Computed values

Zn2VO4 [P4122, no. 91] was studied in DFT-r2SCAN, where its formation enthalpy equals -2.04 eV/atom.